crystal & case & method & remark & core-level N 1s binding-energy shift (relative to N bonded to H, C and Si in gaseous SiH2(NHtBu)2) [eV] \\
\hline
fluorinated monoclinic HfO2(-111), with 18.3 F per nm² & N atom (bonded to H, C and Si; one of 2 alike) of intact adsorbed SiH2(NHtBu)2, coverage 0.76 per nm² & PBEsol ΔSCF on r2SCAN+rVV10 geometries & not checked against measurements; the surface is metastable, as it has a lower form; a bond of the surface opens & 0.06 \\